* triclinic C16H18Cl2N2O10Pd [P-1, #2]: r2SCAN+rVV10 nearest-neighbour bond length d(H–O) 0.98 Å, nearest-neighbour bond length d(H–C) 1.08 Å, nearest-neighbour bond length d(C–O) 1.21 Å, nearest-neighbour bond length d(N–C) 1.34 Å, shortest C–C bond length 1.39 Å, nearest-neighbour bond length d(N–Pd) 2.01 Å
* tetragonal AuAsO4 [I-4, #82]: r2SCAN nearest-neighbour bond length d(As–O) 1.70 Å, nearest-neighbour bond length d(Au–O) 1.99 Å
* orthorhombic Ca2Pt5Si3 [Ibam, #72]: r2SCAN nearest-neighbour bond length d(Pt–Si) 2.33 Å, nearest-neighbour bond length d(Ca–Pt) 3.09 Å
* NaCaTlSn [F-43m]: r2SCAN nearest-neighbour bond length d(Ca–Tl) 3.30 Å, nearest-neighbour bond length d(Na–Sn) 3.30 Å, nearest-neighbour bond length d(Na–Tl) 3.30 Å
* monoclinic Ag2SnTe3 [Cc, #9]: r2SCAN+rVV10 nearest-neighbour bond length d(Ag–Te) 2.74 Å, nearest-neighbour bond length d(Sn–Te) 2.74 Å
* monoclinic La3Ni2Zn4 [C2/m, #12]: r2SCAN nearest-neighbour bond length d(Ni–Zn) 2.51 Å, nearest-neighbour bond length d(La–Zn) 3.05 Å, nearest-neighbour bond length d(La–Ni) 3.06 Å
* orthorhombic Zr3InS [Cmcm, #63]: r2SCAN nearest-neighbour bond length d(Zr–S) 2.48 Å, nearest-neighbour bond length d(Zr–In) 3.00 Å
* monoclinic GaZrBr7 [Pc, #7]: r2SCAN+rVV10 nearest-neighbour bond length d(Ga–Br) 2.27 Å, nearest-neighbour bond length d(Zr–Br) 2.48 Å
* Zr2CuAl3 [P6/mmm]: r2SCAN nearest-neighbour bond length d(Cu–Al) 2.42 Å, nearest-neighbour bond length d(Zr–Al) 2.94 Å
* tetragonal Ag4Au4In [I4/mmm, #139]: r2SCAN nearest-neighbour bond length d(Ag–Au) 2.89 Å, nearest-neighbour bond length d(Au–In) 2.89 Å
* tetragonal CeIr2Si2 [I4/mmm, #139]: r2SCAN nearest-neighbour bond length d(Ir–Si) 2.41 Å, nearest-neighbour bond length d(Ce–Si) 3.16 Å
* monoclinic CaScBO4 [P21/m, #11]: r2SCAN nearest-neighbour bond length d(B–O) 1.48 Å, nearest-neighbour bond length d(Sc–O) 2.09 Å, nearest-neighbour bond length d(Ca–O) 2.33 Å
* trigonal Cr3Nb6O11 [P-3m1, #164]: r2SCAN+U nearest-neighbour bond length d(Cr–O) 1.95 Å, nearest-neighbour bond length d(Nb–O) 2.11 Å
* rhombohedral Sr4InGa2 [R-3m, #166]: r2SCAN nearest-neighbour bond length d(Sr–Ga) 3.37 Å, nearest-neighbour bond length d(Sr–In) 3.43 Å
* tetragonal ordered NiGa0.75Al0.25 [P4/mmm, #123]: r2SCAN nearest-neighbour bond length d(Ni–Al) 2.48 Å, nearest-neighbour bond length d(Ni–Ga) 2.49 Å
* tetragonal Y2TiIr4Ga3 [P-4m2, #115]: r2SCAN nearest-neighbour bond length d(Ir–Ga) 2.47 Å, nearest-neighbour bond length d(Ti–Ir) 2.54 Å, nearest-neighbour bond length d(Y–Ga) 3.11 Å
* tetragonal Sr2IrPtN [P4/mmm, #123]: r2SCAN nearest-neighbour bond length d(Ir–N) 1.86 Å, nearest-neighbour bond length d(Sr–N) 2.69 Å, nearest-neighbour bond length d(Sr–Pt) 3.27 Å
* Ba12Ag6N [R-3]: r2SCAN nearest-neighbour bond length d(Ba–N) 2.81 Å, nearest-neighbour bond length d(Ba–Ag) 3.25 Å
* trigonal ordered LaMg0.5Zn1.5 [P-3m1, #164]: r2SCAN nearest-neighbour bond length d(La–Zn) 3.00 Å, nearest-neighbour bond length d(Mg–Zn) 3.08 Å
* orthorhombic La2Ag3Au [Pmm2, #25]: r2SCAN shortest Ag–Ag bond length 2.74 Å, nearest-neighbour bond length d(Ag–Au) 2.78 Å, nearest-neighbour bond length d(La–Au) 3.27 Å
* orthorhombic Zr8MnGa2 [Immm, #71]: r2SCAN nearest-neighbour bond length d(Zr–Mn) 2.53 Å, shortest Zr–Zr bond length 2.99 Å, nearest-neighbour bond length d(Zr–Ga) 3.00 Å
* KMoF4 [P-1]: r2SCAN+U nearest-neighbour bond length d(Mo–F) 2.02 Å, nearest-neighbour bond length d(K–F) 2.55 Å
* tetragonal VPt9Ga2 [P4/mmm, #123]: r2SCAN shortest Pt–Pt bond length 2.73 Å, nearest-neighbour bond length d(V–Pt) 2.73 Å, nearest-neighbour bond length d(Pt–Ga) 2.74 Å
* tetragonal Ta2WBe2 [P4/mbm, #127]: r2SCAN shortest Be–Be bond length 2.10 Å, nearest-neighbour bond length d(Ta–Be) 2.47 Å, nearest-neighbour bond length d(W–Be) 2.56 Å